Calculated properties

Task: estimate the HSE06 result for ZnNiSc2 (Amm2).
Answer: calculated band gap 0.0 eV

Task: estimate the HISS+SOC result for WTiC2 (R-3m).
Answer: calculated band gap 0.0 eV

Task: estimate the HSE06 result for Al2GaInN4 (P-42m).
Answer: calculated band gap 3.1 eV

Task: estimate the HSE06 result for AgMgCsTe2 (I-4m2).
Answer: calculated band gap 2.5 eV